KNaS (Pnma), on the lattice of KCuS; PBEsol; softest optical mode frequency at q = 0 (negative if unstable) -130.4 cm^-1
SrGaP (P4/nmm); PBEsol; softest optical mode frequency at q = 0 (negative if unstable) -53.77 cm^-1